First-principles data

Q: What does r2SCAN give for K2CoH5 (Cmcm, orthorhombic) (nonmagnetic calculation)?
A: The density is 1.88 g/cm³ and the cohesive energy is 2.33 eV/atom.